DFT results

CsSb(PO4)2 [No. 147] by r2SCAN meta-GGA => average on-site IFC (Cs) 28 N/m, average on-site IFC (Sb) 633 N/m, average on-site IFC (P) 1000 N/m, average on-site IFC (O) 355 N/m